[DFT-r2SCAN] trigonal Sc2InGaO6 in P-3m1, no. 164, uniaxial strain ∥ [0001]: -3%: lowest optical-branch frequency at the BZ center (negative for an imaginary mode) = 67.98 cm⁻¹
[PET-OMat-S (machine-learned potential)] Ni6GaAs in P4/mmm: lowest optical-branch frequency at the BZ center (negative for an imaginary mode) = 122.6 cm⁻¹
[PBE0-1/3] LiThNSe in R-3m: lowest optical-branch frequency at the BZ center (negative for an imaginary mode) = 85.41 cm⁻¹
[PET-OMat-S (machine-learned potential)] tetragonal Ti3Cu2 in I4/mmm, no. 139, in the unit cell of Zr3Cu2: lowest optical-branch frequency at the BZ center (negative for an imaginary mode) = 99.98 cm⁻¹
[DFT-PBEsol] tetragonal Li2InGaSe4 in I-4, no. 82, uniaxial strain ∥ [001]: +3%: lowest optical-branch frequency at the BZ center (negative for an imaginary mode) = 61.10 cm⁻¹, direction-averaged optical dielectric constant = 6.090, static refractive index n(0) averaged over directions = 2.468, ne − no = 0.112
[DFT-PBEsol] tetragonal BaZn2GeAl in I4mm, no. 107: lowest optical-branch frequency at the BZ center (negative for an imaginary mode) = 66.49 cm⁻¹, 300 K lattice-scattering resistivity in the basal plane = 23.33 micro-ohm cm, phonon resistivity ρph parallel to c at T = 300 K = 35.36 micro-ohm cm, λe-ph = 0.446, average distance an electron travels between collisions at 300 K = 7.460 nm
[DFT-r2SCAN] monoclinic Si6CSn2Ge3 in C2, no. 5, ε_biax = +0.8% in the (001) plane: lowest optical-branch frequency at the BZ center (negative for an imaginary mode) = 81.44 cm⁻¹
[PET-OMAD-S (machine-learned potential)] hexagonal RbBeP in P-6m2, no. 187: lowest optical-branch frequency at the BZ center (negative for an imaginary mode) = 108.3 cm⁻¹, isotropic average of the lattice thermal conductivity tensor at 300 K = 12.04 W/m-K, lattice thermal conductivity perpendicular to the c axis at 300 K = 16.06 W/m-K, c-axis component of the lattice thermal conductivity tensor at 300 K = 4.008 W/m-K, isotopically pure lattice thermal conductivity κ_pure at 300 K, averaged over x, y and z = 12.06 W/m-K
[DFT-r2SCAN] tetragonal Ag2ZnPbTe4 in I-42m, no. 121, under 1 GPa pressure: lowest optical-branch frequency at the BZ center (negative for an imaginary mode) = 29.44 cm⁻¹
[DFT-PBEsol] AgPF4 in P4/mmm: lowest optical-branch frequency at the BZ center (negative for an imaginary mode) = -419.8 cm⁻¹
[DFT-PBEsol] tetragonal Li2BaSe2 in I4/mmm, no. 139, in the unit cell of Li2BaTe2: lowest optical-branch frequency at the BZ center (negative for an imaginary mode) = -26.41 cm⁻¹
[DFT-r2SCAN] tetragonal RbLiCl2 in P4/nmm, no. 129, uniaxial strain ∥ [001]: +1.6%: lowest optical-branch frequency at the BZ center (negative for an imaginary mode) = 40.34 cm⁻¹, direction-averaged optical dielectric constant = 2.424, static refractive index n(0) averaged over directions = 1.557, ne − no = -0.018
[DFT-r2SCAN] rhombohedral PdNi2Sn4 in R-3m, no. 166, under 12 GPa pressure: lowest optical-branch frequency at the BZ center (negative for an imaginary mode) = 95.66 cm⁻¹
[DFT-PBEsol] tetragonal Au4Ag2ZnCd in I4/mmm, no. 139, uniaxial strain ∥ [110]: +2%: lowest optical-branch frequency at the BZ center (negative for an imaginary mode) = 55.72 cm⁻¹
[DFT-r2SCAN] trigonal Al2NP in P3m1, no. 156, under 2.5 GPa pressure: lowest optical-branch frequency at the BZ center (negative for an imaginary mode) = 159.3 cm⁻¹
[DFT-PBEsol] Mg3ZrIr4 in P4/mmm: lowest optical-branch frequency at the BZ center (negative for an imaginary mode) = 84.18 cm⁻¹, 300 K lattice-scattering resistivity in the basal plane = 5.090 micro-ohm cm, phonon resistivity ρph parallel to c at T = 300 K = 4.328 micro-ohm cm, λe-ph = 0.153, average distance an electron travels between collisions at 300 K = 24.71 nm
[DFT-PBEsol] cubic Mo6RhAg in Pm-3, no. 200: lowest optical-branch frequency at the BZ center (negative for an imaginary mode) = 105.4 cm⁻¹
[DFT-PBEsol] BaAgSi2P3 in P21/m, on the lattice of BaCuSi2P3: lowest optical-branch frequency at the BZ center (negative for an imaginary mode) = 51.00 cm⁻¹
[DFT-r2SCAN] rhombohedral In4AlPSb4 in R3m, no. 160: lowest optical-branch frequency at the BZ center (negative for an imaginary mode) = 27.87 cm⁻¹
[DFT-r2SCAN] rhombohedral MgAgCl3 in R-3, no. 148: lowest optical-branch frequency at the BZ center (negative for an imaginary mode) = 39.27 cm⁻¹, direction-averaged optical dielectric constant = 3.262, static refractive index n(0) averaged over directions = 1.806, ne − no = -0.007
[PET-OMAD-S (machine-learned potential)] Pt2Si in I4/mmm, +2.4% biaxial strain in the (100) plane: lowest optical-branch frequency at the BZ center (negative for an imaginary mode) = 145.8 cm⁻¹
[HISS] rhombohedral LuInSe2 in R3m, no. 160, +1% biaxial (0001) strain at constant perpendicular cell length: lowest optical-branch frequency at the BZ center (negative for an imaginary mode) = 36.18 cm⁻¹
[SevenNet-0 (machine-learned potential)] tetragonal Ti2Pt2Ni2InAl in P-4m2, no. 115, uniaxial strain ∥ [001]: +1%: lowest optical-branch frequency at the BZ center (negative for an imaginary mode) = -51.63 cm⁻¹
[DFT-PBEsol] orthorhombic CsMgZn3Sb3 in Pmm2, no. 25: lowest optical-branch frequency at the BZ center (negative for an imaginary mode) = -27.39 cm⁻¹
[DFT-PBEsol] TaNb3AsBi3 in Pmm2, +2.4% uniaxial strain along [010]: lowest optical-branch frequency at the BZ center (negative for an imaginary mode) = 42.44 cm⁻¹
[BEEF-vdW] rhombohedral Y3C2 in R-3m, no. 166: lowest optical-branch frequency at the BZ center (negative for an imaginary mode) = 61.91 cm⁻¹
[DFT-HSE06] cubic La3SnO in Pm-3m, no. 221, ε_biax = -1.6% in the (001) plane: lowest optical-branch frequency at the BZ center (negative for an imaginary mode) = 94.82 cm⁻¹
[PET-MAD-S 1.6 (machine-learned potential)] triclinic ZnTlAlSe3Te in P1, no. 1, ε_biax = -1% in the (001) plane: lowest optical-branch frequency at the BZ center (negative for an imaginary mode) = 57.23 cm⁻¹
[DFT-PBEsol] rhombohedral Ba4As2HBr in R-3m, no. 166, +3% biaxial (0001) strain at constant perpendicular cell length: lowest optical-branch frequency at the BZ center (negative for an imaginary mode) = 32.42 cm⁻¹
[DFT-PBEsol] trigonal Sr2CaO3 in P-3m1, no. 164: lowest optical-branch frequency at the BZ center (negative for an imaginary mode) = 99.20 cm⁻¹, direction-averaged optical dielectric constant = 3.895, isotropic average of the lattice thermal conductivity tensor at 300 K = 7.049 W/m-K, lattice thermal conductivity perpendicular to the c axis at 300 K = 7.076 W/m-K, c-axis component of the lattice thermal conductivity tensor at 300 K = 6.996 W/m-K, isotopically pure lattice thermal conductivity κ_pure at 300 K, averaged over x, y and z = 7.073 W/m-K
[DFT-r2SCAN] hexagonal Ni3In2Bi in P6/mmm, no. 191: lowest optical-branch frequency at the BZ center (negative for an imaginary mode) = 36.36 cm⁻¹
[PET-OMat-S+D3(BJ) (machine-learned potential)] trigonal KPS2 in P-3m1, no. 164: lowest optical-branch frequency at the BZ center (negative for an imaginary mode) = -140.0 cm⁻¹